DFT results

Y8Ru [P-62m], neutral B interstitial, 27-atom cell, Y-rich; r2SCAN+D3(BJ)-ATM+SOC (remark: doubtful: it includes the strain energy of another functional's geometry); formation energy 0.16 eV